AlN(0001) with three NH2 and one NH3 per four outermost Al atoms, one on each, surface N atom (bonded to 2 H, and to C of the adsorbate; accepting an H bond from N, donating an H bond to N; 1.8 Å above the adsorbate-free surface's top heavy atom) beside reacted CO2 (turned into CH2NO2 (with NH2 from the slab, on Al)), adsorption density 1.00 nm⁻²
functional: r2SCAN ΔSCF on r2SCAN+rVV10 geometries
remark: its lab check passed, but had no case like this; the slab has an unscreened polarization field; other products may be lower
final-state contribution to the N 1s core-level shift relative to the substrate peak: 1.32 eV